Computed values

Q: What does optB88-vdW//rev-vdW-DF2 give for N2H4* → 2 NH2* at an Rh(111) surface covered beforehand by 1.9 (EtCp) per square nanometre (1.57 nm² cell) (remark: not checked against measurements)?
A: The energy of reaction with all species adsorbed separately is -1.24 eV.